Simulation summary

With DFT (r2SCAN), we obtain for YV₅Co₃ (Pmma, #51) (remark: the magnetic order is undecided) a magnetic moment of 0.25 Bohr magnetons per atom. With DFT (r2SCAN), we obtain for Rh₂O₃ (R3̄c, #167) a G of 112.4 GPa and a modulus of elasticity of 293 GPa. Calculations on Sc2Fe2Ge2C (C2/m) with DFT (r2SCAN) yield a maximum local magnetic moment of 2.17 μB, a μ_0M_s of 0.00 T, an absolute value of the spin polarization at E_F of 0.00 % and an energy advantage of parallel spin alignment over the best alternative arrangement of -108.9 meV per magnetic atom. With vdW-DF3-opt2, we obtain for BiB₄N₄ (P3̄, #147) a magnetic moment of 0.00 Bohr magnetons per atom. Calculations on KLaTe₂ (R3̄m, #166) with SCAN yield a formation energy from the elements of -1.69 eV/atom. With DFT (r2SCAN), we obtain for TaTc₂O₉ (P3̄m1, #164) a maximum local magnetic moment of 0.68 μB, a μ_0M_s of 0.00 T, an absolute value of the spin polarization at E_F of 0.00 % and an energy advantage of parallel spin alignment over the best alternative arrangement of -64 meV per magnetic atom. With r²SCANh, we obtain for Hf₂Sn₄Nb₂O₁₃ (P1, #1) a magnetic moment of 0.00 Bohr magnetons per atom. With DFT (r2SCAN), we obtain for Mn₃Au (P6₃/mmc, #194) a formation energy from the elements of -0.18 eV/atom. Calculations on Na₂CoRh₄B₄ (Fmmm, #69) with DFT (r2SCAN) yield a maximum local magnetic moment of 1.49 μB, a μ_0M_s of 0.00 T and an absolute value of the spin polarization at E_F of 0.00 %. With DFT (r2SCAN), we obtain for InTaN (P3m1, #156) a formation energy from the elements of -0.55 eV/atom. With r²SCAN+rVV10, we obtain for Ag₂S₂O₅ (P2₁/c, #14) a formation energy from the elements of -0.96 eV/atom. Calculations on LaVS₄ (P1̄, #2) with r²SCAN+rVV10 yield a volume per atom of 20.2 Å³/atom. Calculations on La4RuPt3 (Pmm2) with DFT (r2SCAN) yield a gravimetric H₂ uptake in the first step of 0.16 %. Calculations on C15 YNi₂ with DFT (r2SCAN) yield a G of 51 GPa and a modulus of elasticity of 135 GPa. With r²SCAN+rVV10, we obtain for Bi2S5 (P-1) a theoretical direct band gap of 1.51 eV. With DFT (r2SCAN), we obtain for FeRuO4 (Pnc2) a bulk elastic modulus of 209 GPa.